r²SCAN on HSE06 geometries gives the Si-O pair (Si_Hf–Oᵢ) in orthorhombic hafnia in Pca2₁ (charge +1, spin 1/2, about C1 symmetry, nucleus: O with 1 O at 1.31 Å and 2 Hf at 2.25 to 2.26 Å, 1.31 Å from the atom with the most spin) (remark: the electron may be partly the host's own; in a test radical the isotropic part was over 25% off the all-electron value) an a_iso(¹⁷O) of -36.2 MHz and a ¹⁷O anisotropic HFCC A_aniso (A∥ = A_iso + 2A_aniso) of -50.5 MHz.